r²SCAN on HSE06 geometries predicts that an Ag interstitial defect (Ag_i) in monoclinic HfO2 (space group P21/c) (charge 0, spin 1/2, about C1 symmetry, nucleus: O with 4 Hf at 2.06 to 2.38 Å and 1 Ag at 2.32 Å, 2.32 Å from the atom with the most spin) (remark: this charge is never the stable one) has an eQV_zz/h at the ¹⁷O nucleus of 1.02 MHz and a local spin population from Voronoi analysis of 0.066 electrons.